First-principles data

r2SCAN+rVV10 gives polar o-Hf0.5Zr0.5O2 co-doped with cation-site V (12.5%) and anion-site N (6.25%) (stress-free, Hf14Zr14V4O60N4 SQS supercell, one configuration) an average Z*_Born(V) of 4.67 e, an average Z*_Born(Hf) of 5.35 e, an average Z*_Born(Zr) of 5.43 e, an average Z*_Born(O) of -2.67 e and an average Z*_Born(N) of -2.36 e.